Calculated properties

With PET-OMat-S (machine-learned potential), we obtain for tetragonal PdCa3Ba [I4mm, tetragonal] an elastic stiffness c44 of 8.65 GPa, a Poisson's ratio (Voigt–Reuss–Hill average) of 0.254, a polycrystalline longitudinal sound velocity of 3.220 km/s, a polycrystalline transverse sound velocity of 1.849 km/s and a Debye temperature (elastic) of 178.7 K.
With PET-MAD-S 1.6 (machine-learned potential), we obtain for tetragonal Ca2Ba2SbTe2Cl [I4/mmm, tetragonal] an elastic stiffness c44 of 12.45 GPa, an ω_max(Γ) of the simulation cell of 160.8 cm-1, a Poisson's ratio (Voigt–Reuss–Hill average) of 0.245, a polycrystalline longitudinal sound velocity of 3.607 km/s, a polycrystalline transverse sound velocity of 2.097 km/s and a Debye temperature (elastic) of 206.4 K.
Calculations on tetragonal SnIn2MgN4 [I-42m, tetragonal] with PET-OMat-S (machine-learned potential) yield an elastic stiffness c44 of 86.56 GPa, a Poisson's ratio (Voigt–Reuss–Hill average) of 0.284, a polycrystalline longitudinal sound velocity of 5.818 km/s, a polycrystalline transverse sound velocity of 3.195 km/s and a Debye temperature (elastic) of 427.9 K.
Calculations on HgCdSTe [R3m] with DFT (PBEsol) yield an elastic stiffness c44 of 11.79 GPa, a Poisson's ratio (Voigt–Reuss–Hill average) of 0.366, a polycrystalline longitudinal sound velocity of 3.169 km/s, a polycrystalline transverse sound velocity of 1.455 km/s and a Debye temperature (elastic) of 157.7 K.
With HSE06 hybrid DFT, we obtain for cubic InCuPtTi [F-43m, cubic] an elastic stiffness c44 of 85.20 GPa and a Poisson's ratio (Voigt–Reuss–Hill average) of 0.386.
With PET-OMAD-S (machine-learned potential), we obtain for rhombohedral ordered Mg0.8Zn0.2O [R-3m, rhombohedral] an elastic stiffness c44 of 93.87 GPa, a Poisson's ratio (Voigt–Reuss–Hill average) of 0.236, a polycrystalline longitudinal sound velocity of 8.620 km/s, a polycrystalline transverse sound velocity of 5.069 km/s and a Debye temperature (elastic) of 791.2 K.
Calculations on hexagonal Zn5Au [P-62m, hexagonal] with MACE-MPA-0 (machine-learned potential) yield an elastic stiffness c44 of 30.60 GPa, a Poisson's ratio (Voigt–Reuss–Hill average) of 0.371, a polycrystalline longitudinal sound velocity of 3.532 km/s, a polycrystalline transverse sound velocity of 1.599 km/s and a Debye temperature (elastic) of 217.0 K.
Calculations on tetragonal SnZnNa2S4 [I-42m, tetragonal] with B3LYP yield an elastic stiffness c44 of 9.82 GPa, an ω_max(Γ) of the simulation cell of 330.9 cm-1 and a Poisson's ratio (Voigt–Reuss–Hill average) of 0.349.
With SevenNet-0 (machine-learned potential), we obtain for trigonal MgCa2O3 [P-3m1, trigonal] an elastic stiffness c44 of 70.61 GPa, a Poisson's ratio (Voigt–Reuss–Hill average) of 0.258, a polycrystalline longitudinal sound velocity of 7.894 km/s, a polycrystalline transverse sound velocity of 4.507 km/s and a Debye temperature (elastic) of 640.4 K.
With PET-MAD-S 1.6 (machine-learned potential), we obtain for rhombohedral Au3Ca2Si [R-3m, rhombohedral] an elastic stiffness c44 of 25.69 GPa, a Poisson's ratio (Voigt–Reuss–Hill average) of 0.319, a polycrystalline longitudinal sound velocity of 3.495 km/s, a polycrystalline transverse sound velocity of 1.803 km/s and a Debye temperature (elastic) of 221.0 K.
Calculations on rhombohedral SrTeO4 [R-3m, rhombohedral] with MACE-MPA-0 (machine-learned potential) (remark: doubtful: the cell is unstable against strain in DFT) yield an elastic stiffness c44 of 76.58 GPa, a Poisson's ratio (Voigt–Reuss–Hill average) of 0.348, a polycrystalline longitudinal sound velocity of 5.404 km/s, a polycrystalline transverse sound velocity of 2.607 km/s and a Debye temperature (elastic) of 366.6 K.
Calculations on trigonal Ru3NbTaTi [P3m1, trigonal] with PET-MAD-S 1.6 (machine-learned potential) yield an elastic stiffness c44 of 72.78 GPa, a Poisson's ratio (Voigt–Reuss–Hill average) of 0.316, a polycrystalline longitudinal sound velocity of 5.027 km/s, a polycrystalline transverse sound velocity of 2.609 km/s and a Debye temperature (elastic) of 348.6 K.
With DFT (PBEsol), we obtain for cubic RhIrScMg [F-43m, cubic] an elastic stiffness c44 of 82.43 GPa, a Drude plasma energy ħω_p averaged over directions of 6.472 eV, a ρ × λ (directional average) of 9.056 10⁻¹⁶ Ω m², a Poisson's ratio (Voigt–Reuss–Hill average) of 0.298, a polycrystalline longitudinal sound velocity of 5.068 km/s and a polycrystalline transverse sound velocity of 2.719 km/s.
Calculations on tetragonal HgCd2S2Te [I-4m2, tetragonal] with Stillinger-Weber (force field) yield an elastic stiffness c44 of 31.58 GPa, a Poisson's ratio (Voigt–Reuss–Hill average) of 0.299, a polycrystalline longitudinal sound velocity of 3.789 km/s, a polycrystalline transverse sound velocity of 2.029 km/s and a Debye temperature (elastic) of 223.0 K.
Calculations on rhombohedral AlBi3Se6 [R3m, rhombohedral] with PET-OMAD-S+D3(BJ) (machine-learned potential) yield an elastic stiffness c44 of 27.69 GPa and a Poisson's ratio (Voigt–Reuss–Hill average) of 0.314.
With PET-OMat-S (machine-learned potential), we obtain for tetragonal Ir3NiSc4 [I4/mmm, tetragonal] an elastic stiffness c44 of 70.92 GPa, a Poisson's ratio (Voigt–Reuss–Hill average) of 0.324, a polycrystalline longitudinal sound velocity of 4.679 km/s, a polycrystalline transverse sound velocity of 2.387 km/s and a Debye temperature (elastic) of 311.7 K.